Simulation summary

Within rev-vdW-DF2, an atomically thin sheet of MoS2 (bilayer, 0° twist, S atop S) is found to have a calculated energy band gap of 1.52 eV.
AlInGaP2As (Pmm2) (1 + 1 superlattice) was studied in HSE06@PBE, where its calculated energy band gap equals 1.79 eV.